When C15H12S4 [P2_12_12, #18] is calculated with r²SCAN+rVV10, the shortest C–H distance is 1.08 Å, the shortest C–C bond length is 1.38 Å and the shortest C–S distance is 1.65 Å.

We ran r²SCAN on SnSc [I4_1/amd, #141] and found that its shortest Sc–Sn distance is 2.98 Å.

When Al3Zn4PdLa2 [P-4m2, #115] is calculated with r²SCAN, the shortest Zn–Al distance is 2.51 Å, the shortest Pd–Zn distance is 2.55 Å and the shortest La–Al distance is 3.33 Å.

When Cs2RbOs3O12 [R-3m] is calculated with r²SCAN, the shortest Os–O distance is 1.76 Å, the shortest Rb–O distance is 2.92 Å and the shortest Cs–O distance is 3.07 Å.

When SrBr2 [P4/n, #85] is calculated with r²SCAN+rVV10, the shortest Sr–Br distance is 3.09 Å.

We ran r²SCAN+rVV10 on TaTi2S6 [C2/m, #12] and found that its shortest Ti–S distance is 2.39 Å and its shortest Ta–S distance is 2.44 Å.

We ran r²SCAN on Al8Cr4Th [I4/mmm, #139] and found that its shortest Cr–Cr bond length is 2.59 Å, its shortest Cr–Al distance is 2.63 Å, its shortest Al–Al bond length is 2.68 Å and its shortest Th–Al distance is 3.21 Å.

When In3Cr2Sc4C3 [C2/c, #15] is calculated with r²SCAN, the shortest Cr–C distance is 2.06 Å, the shortest Sc–C distance is 2.24 Å and the shortest In–In bond length is 2.97 Å.

When C12H16N6O20Zn [P-1, #2] is calculated with r²SCAN+rVV10, the shortest O–H distance is 0.97 Å, the shortest C–H distance is 1.08 Å, the shortest O–N distance is 1.22 Å, the shortest C–O distance is 1.24 Å, the shortest C–C bond length is 1.37 Å and the shortest Zn–O distance is 2.02 Å.

When AgPtPdMg [Pmmm, #47] is calculated with r²SCAN, the shortest Mg–Pt distance is 2.78 Å and the shortest Pd–Ag distance is 2.78 Å.

We ran r²SCAN on Pr2Cr3Co14 [R-3m] and found that its shortest Co–Co bond length is 2.27 Å, its shortest Cr–Co distance is 2.42 Å and its shortest Pr–Co distance is 3.05 Å.

We ran r²SCAN on Mo2Ti2C3 [C2/m, #12] and found that its shortest Ti–C distance is 2.08 Å and its shortest Mo–C distance is 2.09 Å.

We ran r²SCAN on RuMn2Ge [F-43m, #216] and found that its shortest Mn–Ge distance is 2.60 Å and its shortest Mn–Ru distance is 2.60 Å.

We ran r²SCAN+rVV10 on MgBaSe2 [Cmcm, #63] and found that its shortest Mg–Se distance is 2.54 Å and its shortest Ba–Se distance is 3.30 Å.

When Ba5H4S2 [R-3m, #166] is calculated with r²SCAN+rVV10, the shortest Ba–H distance is 2.61 Å and the shortest Ba–S distance is 3.19 Å.

When TiSrRbBr6 [Cc, #9] is calculated with r²SCAN+U+rVV10, the shortest Ti–Br distance is 2.58 Å, the shortest Sr–Br distance is 3.09 Å and the shortest Rb–Br distance is 3.29 Å.

When Rh3Pr2Si [R-3m, #166] is calculated with r²SCAN, the shortest Rh–Si distance is 2.57 Å and the shortest Pr–Rh distance is 2.93 Å.

We ran r²SCAN on Al3Cu12Si [P4/mmm, #123] and found that its shortest Cu–Cu bond length is 2.53 Å, its shortest Cu–Si distance is 2.53 Å and its shortest Cu–Al distance is 2.57 Å.

We ran r²SCAN on Ga4PtNi [P4/mmm, #123] and found that its shortest Ni–Ga distance is 2.44 Å and its shortest Pt–Ga distance is 2.57 Å.

When CuZrLa [Cmcm, #63] is calculated with r²SCAN, the shortest Zr–Cu distance is 2.68 Å and the shortest La–Cu distance is 3.11 Å.

When KTbO2 [R-3m] is calculated with r²SCAN, the shortest Tb–O distance is 2.32 Å and the shortest K–O distance is 2.79 Å.

We ran r²SCAN on Pd3Zr2Si4 [Cmce, #64] and found that its shortest Pd–Si distance is 2.40 Å and its shortest Zr–Si distance is 2.87 Å.

When Bi2Zr6As [P-62m, #189] is calculated with r²SCAN, the shortest Zr–As distance is 2.71 Å and the shortest Zr–Bi distance is 2.99 Å.

We ran r²SCAN+U on CaMn8O16 [Pc] and found that its shortest Mn–O distance is 1.80 Å and its shortest Ca–O distance is 2.40 Å.

When Zr4RhZn3 [P4/mmm] is calculated with r²SCAN, the shortest Zr–Rh distance is 2.84 Å and the shortest Zr–Zn distance is 2.88 Å.

When Al2Th [Fd-3m, #227] is calculated with r²SCAN, the shortest Al–Al bond length is 2.84 Å and the shortest Th–Al distance is 3.33 Å.

We ran r²SCAN+rVV10 on C2H14N2O16P4Sc2 [P2/c] and found that its shortest H–O distance is 0.98 Å, its shortest N–H distance is 1.03 Å, its shortest H–C distance is 1.09 Å, its shortest P–O distance is 1.51 Å and its shortest Sc–O distance is 2.06 Å.

We ran r²SCAN+rVV10 on Ba2FeSe3 [Pnma] and found that its shortest Fe–Se distance is 2.45 Å and its shortest Ba–Se distance is 3.21 Å.

We ran r²SCAN+rVV10 on PuRb2S3 [C2/m, #12] and found that its shortest Pu–S distance is 2.72 Å and its shortest Rb–S distance is 3.14 Å.

We ran r²SCAN on NiPd5S [P4/mmm] and found that its shortest Pd–S distance is 2.45 Å, its shortest Ni–Pd distance is 2.74 Å and its shortest Pd–Pd bond length is 2.74 Å.

When TlRbSe3 [Cmc2_1, #36] is calculated with r²SCAN+rVV10, the shortest Se–Se bond length is 2.39 Å, the shortest Tl–Se distance is 3.23 Å and the shortest Rb–Se distance is 3.45 Å.

We ran r²SCAN on IrNi4Y2As3 [P-4m2, #115] and found that its shortest Ni–As distance is 2.28 Å, its shortest Ni–Ir distance is 2.44 Å and its shortest Y–Ni distance is 3.01 Å.